Simulation summary

- BeZnTe2 (Cm): HSE06 harmonic average of the effective mass of holes over crystal directions 0.275 m_0
- Al4 As1 P1 Sb2 (P3m1): r²SCAN+SOC harmonic average of the effective mass of holes over crystal directions 0.261 m_0
- Al2GeTe (I-42d): r2SCAN harmonic average of the effective mass of holes over crystal directions 0.233 m_0
- Ba3RaF8 (Pm-3m): r²SCAN+D3(BJ) harmonic average of the effective mass of holes over crystal directions 2.993 m_0, highest Gamma-point phonon wavenumber of the calculated cell 320.3 cm⁻¹, ΔH_mix relative to RaF₂ (Fm3̄m) and BaF₂ (Fm3̄m) 2.437 meV atom⁻¹
- kesterite Cu2ZnSiS4 (I-4): HSE06 harmonic average of the effective mass of holes over crystal directions 0.938 m_0
- Ga4 S2 Se1 Te1, two-dimensional crystal: PBEsol harmonic average of the effective mass of holes over crystal directions 0.213 m_0, highest Gamma-point phonon wavenumber of the calculated cell 342.9 cm⁻¹, ΔE_mix vs. isostructural 2D Ga₂SeS and 2D Ga₂TeS 7.013 meV atom⁻¹
- As3 Fe2 Ge5 P5 Si3 (P1): r2SCAN harmonic average of the effective mass of holes over crystal directions 2.018 m_0, median energy of optical excitations 3.720 eV, ΔH_mix relative to Fe₂Si₈As₃P₅ (P1) and Fe₂Ge₈As₃P₅ (P1) 13.60 meV atom⁻¹
- Ag3AsSe4 (Pmn21): HLE17 (remark: doubtful) harmonic average of the effective mass of holes over crystal directions 1.792 m_0